{"formula": "antipovite (Cu5O2(PO4)2)", "case": "temperature: 300", "xc": "Boltzmann equation in r2SCAN+U", "remark": "without scattering by spins", "mean lattice thermal conductivity at 300 K by the Boltzmann equation in r2SCAN+U [W/(m K)]": 1.46, "lattice thermal conductivity in r2SCAN+U at 300 K in the worst direction [W/(m K)]": 0.93, "ratio of the lattice thermal conductivity in r2SCAN+U at 300 K in the best direction to that in the worst": 2.09}
{"formula": "Y3AuO", "sg": "Cmcm, #63", "xc": "DFT-HSE06", "theoretical band gap [eV]": 0.00}
{"formula": "Zr2Mo2C3", "sg": "C2/m", "xc": "DFT-r2SCAN", "density [g/cm³]": 7.40, "energy above competing phases [meV/atom]": 6, "cohesive energy [eV/atom]": 7.12, "states at Fermi level [per eV per atom]": 0.43}
{"formula": "(100) NbI3Cl surface", "sg": "C2/m, #12", "xc": "r2SCAN+rVV10", "surface energy [J/m²]": 0.14}
{"formula": "(110) Sr2Pb3O8 surface", "sg": "C2/m, #12", "xc": "DFT-r2SCAN", "surface energy [J/m²]": 0.87}
{"formula": "(20-1) Ta2Te3 surface", "sg": "C2/m, #12", "xc": "r2SCAN+rVV10", "work function [eV]": 4.82}
{"formula": "Hf6CoGa2", "sg": "P-62m, #189", "xc": "DFT-r2SCAN", "density [g/cm³]": 12.28, "energy above competing phases [meV/atom]": 11, "cohesive energy [eV/atom]": 5.79}
{"formula": "K2HgGeTe4", "sg": "I-42m, #121", "xc": "DFT-HSE06", "theoretical band gap [eV]": 1.11}
{"formula": "K2ZrSe3", "sg": "Cmc2_1, #36", "xc": "DFT-r2SCAN", "volume [Å³ per atom]": 32.8}
{"formula": "LuZnGaO4", "sg": "P2/m, #10", "case": "temperature: 600, bands: hse06, carriers: holes, doping: 19", "xc": "strained cells' stresses (r2SCAN)", "longitudinal modulus, as AMSET was given it [GPa]": 264}
{"formula": "Ta3In", "sg": "P4/mmm, #123", "xc": "DFT-r2SCAN", "ratio of the second-greatest to the greatest of the three principal plasma energies": 1, "share of sunlight that a flat surface absorbs [%]": 44, "transmittance of daylight through a film 10 nm thick [%]": 22, "plasmonic quality −ε1/ε2 at 633 nm": 0.00, "reflectance at 633 nm [%]": 54, "contrast of the reflectance between polarisations at 633 nm [points]": 6}
{"formula": "(3-10) Hf3SnO8 surface", "sg": "P-1, #2", "xc": "DFT-r2SCAN", "surface energy [J/m²]": 1.43}